zinc-blende BP, yttrium-on-boron substitution (Y(B)) | DD-RSH-CAM | shortest Y–P bond length, q = +2: 2.42 Å | off-center displacement of Y (charge state +2): 0.86 Å | shortest Y–P bond length, q = +1: 2.44 Å | off-center displacement of Y (charge state +1): 0.84 Å | shortest Y–P bond length, q = 0: 2.48 Å | off-center displacement of Y (charge state 0): 0.84 Å